Computed values

| Crystal | Symmetry | Theory | Result |
|---|---|---|---|
| BaSrCaPbSe4 | P2/m | r²SCAN | average nearest-neighbor distance around Sr (CN = 6) 3.196 angstrom; average nearest-neighbor distance around Ba (CN = 6) 3.199 angstrom |
| SrPbCa2Zn2S6 | Amm2 | r²SCAN | average nearest-neighbor distance around Sr (CN = 6) 3.058 angstrom |
| Sr6SSe3Te2 | C2/m | HSE | average nearest-neighbor distance around Sr (CN = 6) 3.192 angstrom |
| BaSrIn4P4 (barium strontium indium phosphide) | P2/m | r²SCAN | average nearest-neighbor distance around Sr (CN = 6) 3.132 angstrom; average nearest-neighbor distance around Ba (CN = 6) 3.174 angstrom |
| Sr-Ca-Pt-Li compound SrCaPtLi | Cm | r²SCAN | average nearest-neighbor distance around Sr (CN = 6) 3.201 angstrom; average nearest-neighbor distance around Ca (CN = 6) 3.088 angstrom |